cubic PtO2 (Fd-3m) by r2SCAN meta-GGA → formation energy from the elements -0.55 eV per atom; vs experiment: PtO2 (phase not stated): formation enthalpy = -134 kJ/mol (298 K)
monoclinic Zn2MnO3 (Cc) by r2SCAN+U → formation energy from the elements -1.78 eV per atom
schafarzikite-type ZnSb2O4 by r2SCAN+rVV10 → formation energy from the elements -1.52 eV per atom
tetragonal Co5Si9P (I-4) by r2SCAN meta-GGA → formation energy from the elements -0.40 eV per atom
tetragonal Cu3BS4 (I-42m) by r2SCAN meta-GGA → formation energy from the elements -0.41 eV per atom
delafossite CuInO2 (R-3m) by r2SCAN+rVV10 → formation energy from the elements -1.36 eV per atom
tetragonal Sr4Sb2Te (I-42d) by r2SCAN+rVV10 → formation energy from the elements -1.51 eV per atom
hexagonal LaNb3O6 (P6322) by HSE06 hybrid DFT → formation energy from the elements -2.87 eV per atom
rhombohedral Mg2RuIrO6 (R3) by r2SCAN meta-GGA → formation energy from the elements -1.75 eV per atom
cubic ScPt2In (Fm-3m) by DFT (PBEsol) → formation energy from the elements -0.92 eV per atom
orthorhombic ZnGa4ON4 (Imm2) by HSE06 hybrid DFT → formation energy from the elements -0.70 eV per atom
tetragonal Li3MgCu2GaSi (P-4m2) by r2SCAN meta-GGA → formation energy from the elements -0.26 eV per atom
tetragonal Pd3Pt2GaI2 (I-4m2) by r2SCAN meta-GGA → formation energy from the elements -0.27 eV per atom
rhombohedral Ca4MgAl10C10 (R3m) by r2SCAN meta-GGA → formation energy from the elements -0.29 eV per atom
tetragonal Pa2HfSnN4 (P4/mmm) by r2SCAN meta-GGA → formation energy from the elements -1.47 eV per atom
monoclinic Co2Ga2TiO8 (C2/m) by r2SCAN+U → formation energy from the elements -2.02 eV per atom
eta-Zr3V3O by r2SCAN meta-GGA → formation energy from the elements -0.86 eV per atom
hexagonal Mo3O3N (P63/m) by DFT (PBEsol) → formation energy from the elements -1.35 eV per atom
cinnabar HgTe (P3121) by r2SCAN+rVV10 → formation energy from the elements -0.15 eV per atom; vs experiment: HgTe (F-43m): formation enthalpy = -7.6 kcal/mol, or -0.165 eV/atom (298 K)
TiWCl6 (P-31m) by r2SCAN+U+rVV10 → formation energy from the elements -1.46 eV per atom
cubic LiZrRhSn (F-43m) by r2SCAN+rVV10 → formation energy from the elements -0.83 eV per atom
monoclinic GaAlTe5 (Cm) by r2SCAN+rVV10 → formation energy from the elements -0.33 eV per atom
hexagonal TmGeO (P63mc) by r2SCAN meta-GGA → formation energy from the elements -2.42 eV per atom
ZnSb (P63/mmc) by r2SCAN+rVV10 → formation energy from the elements 0.05 eV per atom; vs experiment: ZnSb (Pbca): formation enthalpy = -3.6 kcal/mol (298 K)
orthorhombic LaTiN2 (Pnma) by DFT (PBEsol) → formation energy from the elements -1.62 eV per atom
KAu3SnSi2Te6 (P312) by r2SCAN+rVV10 → formation energy from the elements -0.20 eV per atom
orthorhombic RhIr2 (Pnma) by HSE06 hybrid DFT → formation energy from the elements 0.09 eV per atom
tetragonal LuFeCoSi2 (I-4m2) by r2SCAN meta-GGA → formation energy from the elements -0.64 eV per atom
rhombohedral Na2Mg2Zn15 (R-3m) by r2SCAN meta-GGA → formation energy from the elements -0.06 eV per atom
cubic CdSc2O4 (Fd-3m) by r2SCAN meta-GGA → formation energy from the elements -3.11 eV per atom
monoclinic CrRh3O6 (Pc) by r2SCAN meta-GGA → formation energy from the elements -1.27 eV per atom
hexagonal Pd3Bi2 (P-6m2) by DFT-LDA → formation energy from the elements -0.20 eV per atom